{"compound": "Cr4 S5 Se1", "space_group": "C2, #5", "method": "r2SCAN+rVV10", "shear modulus [GPa]": 57, "Young's modulus [GPa]": 141}
{"compound": "H1 Mg2 N2 Sc1", "space_group": "P-3m1, #164", "method": "DFT (r2SCAN)", "shear modulus [GPa]": 63, "Young's modulus [GPa]": 157}
{"compound": "Fe2Te3", "space_group": "C2/m", "method": "r2SCAN+rVV10", "shear modulus [GPa]": 25, "Young's modulus [GPa]": 64}
{"compound": "Ga1 Mn1 Rh1", "space_group": "P3m1, #156", "method": "DFT (r2SCAN)", "shear modulus [GPa]": 48, "Young's modulus [GPa]": 130}
{"compound": "Co8 Ga1 Mn8 Ti15", "space_group": "I4mm, #107", "method": "DFT (r2SCAN)", "shear modulus [GPa]": 83, "Young's modulus [GPa]": 214}
{"compound": "Ir1 Os1 Ti3", "space_group": "C2/m, #12", "method": "DFT-PBEsol", "shear modulus [GPa]": 101, "Young's modulus [GPa]": 265}
{"compound": "Y12Fe2Ni2CuPb", "space_group": "Immm", "method": "DFT (r2SCAN)", "shear modulus [GPa]": 32, "Young's modulus [GPa]": 80}
{"compound": "Bi1 Ca1 Cl2 O4 P1", "space_group": "P-1, #2", "method": "r2SCAN+rVV10", "shear modulus [GPa]": 25, "Young's modulus [GPa]": 65}